DFT results

Formula  System  Functional  Remark  Result
Nb(110) at a terrace loading of 7.3 F/nm²  etch step *NbF2 + *F → NbF3(g) (the Nb is an adatom, and takes F from the terrace), 1.23 nm² cell  RPBE//r²SCAN+rVV10  not checked against measurements  reaction energy (to the adsorbed products, before desorption) 0.61 eV
surface reaction CH$_{3}$CHCHC_ads → CH$_{2}$CHCHC_ads + H_ads on TiN(100), N/Ti termination  -  rev-vdW-DF2  not checked against measurements  reaction energy (each species adsorbed separately) 0.66 eV
surface step N$_{2}$H$_{4}$* + Cl* → NH$_{2}$NH* + HCl* on the (111) face of copper  -  RPBE//rev-vdW-DF2  not checked against measurements  reaction energy (each species adsorbed separately) 1.18 eV
surface step CH$_{2}$C(O)O* + O* → CHC(O)O* + OH* on the (321) face of molybdenum  -  RPBE//rev-vdW-DF2  not checked against measurements  reaction energy (each species adsorbed separately) 0.23 eV
amorphous SiO2 with 4.1 OH per nm²  reaction OH* + CF3COOH → O2CCF3* + H2O, 1.45 nm² cell  HSE06-D3(BJ)//r²SCAN+rVV10  not checked against measurements; one patch of a glass that a learned potential made; the slab has a lower form  reaction energy (from the separated reactants to the adsorbed products) -0.52 eV; reaction energy (from the separated reactants to the separated products) 0.11 eV; reaction energy (from the separated reactants to the separated products, with the surface annealed) -0.09 eV; desorption energy of the gaseous product 0.63 eV
N atom transfer from adsorbed CH$_{3}$C(CH$_{2}$)(CH$_{3}$)N to the Si-terminated (112) surface of tetragonal WSi$_{2}$, leaving CH$_{3}$C(CH$_{2}$)CH$_{3}$*  -  rev-vdW-DF2  not checked against measurements  reaction energy (each species adsorbed separately) 0.11 eV
clean W(110) surface  reaction Hf(OtBu)4 → C16H35HfO4* + H* (by C-H scission; Hf(OtBu)4 = tetrakis(tert-butoxo)hafnium), 1.48 nm² cell  rev-vdW-DF2//r²SCAN+rVV10  not checked against measurements  reaction energy (from the separated reactants to the adsorbed products) -3.29 eV
hydroxylated (0001) surface of α-Al$_{2}$O$_{3}$ with a bridging OH density of 15.3 nm⁻²  reaction O-AlMe2* + O3 → O-AlMe(CH2-OOOH)* (oxidant's insertion; following O-H* + AlMe3 → O-AlMe2* + CH4; the grafted Al is bonded to one O and one OH of the surface), 1.37 nm² cell  HSE06-D3(BJ)//r²SCAN+rVV10  not checked against measurements; other bonds change too  reaction energy (from the separated reactants to the product) -2.37 eV
Ir(CH$_{2}$CHCH$_{2}$)(ads) → Ir(CH$_{2}$CCH$_{2}$)(ads) + H(ads) on Si-terminated IrSi(011) (axes b < a < c)  -  RPBE//rev-vdW-DF2  this method puts whole depositions too far uphill  reaction energy (each species adsorbed separately) 1.03 eV
the reaction HI* + O* → OH* + I* on Al-terminated Al3Ti(110)  -  optB88-vdW//rev-vdW-DF2  not checked against measurements  reaction energy (each species adsorbed separately) -0.64 eV
H-transfer step from adsorbed SiH$_{2}$ to the Ir(211) surface, SiH$_{2}$* → SiH* + H*  -  RPBE//rev-vdW-DF2  not checked against measurements  reaction energy (each species adsorbed separately) -1.61 eV
H/GaN(0001), with the reaction site excluded from the H coverage  reaction C2H5* + H* → C2H6(g) (recombinative desorption) at two neighbouring top atoms (Ga-C2H5 and Ga-H), H on three top atoms in four, 1.05 nm² cell  RPBE//r²SCAN+rVV10  not checked against measurements  reaction energy (to the separated products) 1.18 eV; reaction energy (to the adsorbed products, before desorption) 1.49 eV; desorption energy of the gaseous product -0.31 eV
H-transfer step from adsorbed CH$_{3}$CNHCH$_{2}$ to the Ru(10-15) surface, CH$_{3}$CNHCH$_{2}$* → CH$_{3}$CNHCH* + H*  -  rev-vdW-DF2  not checked against measurements  reaction energy (each species adsorbed separately) -0.27 eV
otherwise H-terminated 4H-SiC(0001) with bilayer steps  reaction F* + H* → HF(g) (recombinative desorption) at an atom of a step's edge and a top atom bonded to it (C-F and Si-H), 2.62 nm² cell  rev-vdW-DF2//r²SCAN+rVV10  not checked against measurements  reaction energy (to the separated products) 1.37 eV; reaction energy (to the adsorbed products, before desorption) 0.78 eV; desorption energy of the gaseous product 0.59 eV
(10-10) surface of fluorinated wurtzite-type ZnO, 11.9 F atoms/nm²  ligand transfer F* + Zn(CH3)2 → CH3* + ZnF(CH3), which hands CH3 to a top Zn atom (originally bonded to 4 F and 1 O), 1.34 nm² cell  RPBE//r²SCAN+rVV10  not checked against measurements; other bonds change too; the surface is metastable, as it has a lower form  reaction energy (from the separated reactants to the separated products) 0.57 eV; reaction energy (from the separated reactants to the adsorbed products, before desorption) 0.45 eV; desorption energy of the gaseous product 0.12 eV
dissociation of adsorbed SiClF$_{3}$ into SiF$_{3}$* and Cl* on Si-terminated CoSi$_{2}$(111)  -  optB88-vdW//rev-vdW-DF2  not checked against measurements  reaction energy (each species adsorbed separately) -0.66 eV
surface reaction Ta(NH$_{2}$)F$_{5}$* → TaF$_{5}$* + NH$_{2}$* on the N termination of ε-phase TaN(10-11)  -  rev-vdW-DF2  this method puts whole depositions too far uphill; a bond is so stretched that an adsorbate may be little more than its pieces  reaction energy (each species adsorbed separately) -1.21 eV
loss of one H atom from adsorbed CHNH to the surface, forming CNH* and H*, on Si-terminated TiSi$_{2}$ (C54) (111)  -  r²SCAN+rVV10//rev-vdW-DF2  not checked against measurements; the surface itself rearranges  reaction energy (each species adsorbed separately) 0.94 eV
SiHCl* → SiCl* + H* on the Mo/Si-terminated (110) surface of tetragonal MoSi$_{2}$  -  optB88-vdW//rev-vdW-DF2  not checked against measurements  reaction energy (each species adsorbed separately) 0.05 eV
the reaction Al(Me-amd)(CH3)* → Al(Me-amd)* + CH3* on Al/Co-terminated CoAl(110)  Me-amd: N,N'-dimethylacetamidinate  RPBE//rev-vdW-DF2  this method puts whole depositions too far uphill  reaction energy (each species adsorbed separately) -0.64 eV
Cl-transfer step from adsorbed SiCl$_{4}$ to the Rh(111) surface, SiCl$_{4}$* → SiCl$_{3}$* + Cl*  -  optB88-vdW//rev-vdW-DF2  not checked against measurements  reaction energy (each species adsorbed separately) -1.68 eV
amorphous HfO$_{2}$ with 6.7 OH per 100 Å² of surface  reaction Hf(NEtMe)4 → HfC12H32N4(H)* (in which the surface's O-H bond parts, with what it took from the surface in brackets; Hf(NEtMe)4 = tetrakis(ethylmethylamido)hafnium) at a full inhibitor layer of acetylacetone (enol) (bound by Hacac + OH* → C5H7O2* + H2O; 3.3 per nm²), less one molecule per cell,, 1.19 nm² cell  optB88-vdW//r²SCAN+rVV10  not checked against measurements; a product has no bond to the surface, and might desorb; one patch of a glass that a learned potential made  reaction energy (from the separated reactants to the adsorbed products) -0.21 eV
elementary step Al(CH$_{3}$)I* → AlI* + CH$_{3}$* on Al$_{3}$Sc(111) with mixed Al/Sc termination  -  optB88-vdW//rev-vdW-DF2  this method puts whole depositions too far uphill  reaction energy (each species adsorbed separately) 0.42 eV
surface reaction AlH$_{3}$Cl_ads → AlH$_{2}$Cl_ads + H_ads on NiAl(110), Al/Ni termination  -  rev-vdW-DF2  this method puts whole depositions too far uphill  reaction energy (each species adsorbed separately) -0.11 eV
surface reaction SiHI$_{3}$_ads → SiI$_{3}$_ads + H_ads on NiSi(111), Ni/Si termination  -  rev-vdW-DF2  not checked against measurements  reaction energy (each species adsorbed separately) -1.52 eV
dissociation of adsorbed Nb(CH$_{3}$)$_{3}$Cl$_{2}$ into Nb(CH$_{2}$)(CH$_{3}$)$_{2}$Cl$_{2}$* and H* on Si-terminated NbSi$_{2}$(10-12)  -  RPBE//rev-vdW-DF2  this method puts whole depositions too far uphill; a bond is so stretched that an adsorbate may be little more than its pieces  reaction energy (each species adsorbed separately) -1.09 eV
glassy phosphosilicate network of composition Si$_{32}$P$_{4}$O$_{74}$ with 0.125 P atoms per Si  reaction P-O + H2 → P-H + H-O of one molecule with one P-O bond, at one 1.57 Å bond picked as typical, with the attacked P bonded to 4 O, and the leaving O to 1 P and 1 Si at an angle of 153° to the bond  r²SCAN on r²SCAN+rVV10 geometries  the same calculation in r2SCAN+rVV10 missed its lab check on reaction energies; the glass is a bond-switching model  reaction energy (from the free gas and the empty glass, negative if favourable) 0.47 eV
reaction Co(CH3N(CH3)CH2CHN(CH3)CH3)Cl* → Co(CH3N(CH3)CH2CHN(CH3)CH3)* + Cl* on Co(0001)  -  RPBE//rev-vdW-DF2  this method puts whole depositions too far uphill  reaction energy (each species adsorbed separately) -0.15 eV
SiCl$_{3}$N(C(CH$_{3}$)(NCH$_{3}$))(CH$_{3}$)* → Me-amd* + SiCl$_{3}$* on the Co/Si-terminated CoSi(100) surface  Me-amd: N,N'-dimethylacetamidinate  rev-vdW-DF2  not checked against measurements; a lower, chelated state may have been missed  reaction energy (each species adsorbed separately) -1.64 eV
OH- and NH-terminated β-Si$_{3}$N$_{4}$(0001) (6.0 OH/nm², 6.0 NH/nm²)  reaction AcOH → OAc* + H* (by O-H scission, opening one of the surface's Si-N bonds; AcOH = acetic acid), 1.50 nm² cell  optB88-vdW//r²SCAN+rVV10  not checked against measurements; the slab has a lower form  reaction energy (from the separated reactants to the adsorbed products) 0.70 eV
Si(111) capped by a monolayer of Cl, one on each topmost Si  etch step (*Si)3SiCl + Cl2(g) → (*Si)2SiCl2 + *SiCl (Cl2 breaking the Si-Si back bond), 1.15 nm² cell  HSE06-D3(BJ)//r²SCAN+rVV10  not checked against measurements; an adsorbed atom ends beneath the surface  reaction energy (from the separated reactants to the product, at the best site found) 0.42 eV
dissociation step CH$_{2}$C(ad) → CH$_{2}$(ad) + C(ad) on δ-Ni$_{2}$Si(100) with nickel termination (unit cell with b < a < c)  -  RPBE//rev-vdW-DF2  not checked against measurements  reaction energy (each species adsorbed separately) 1.15 eV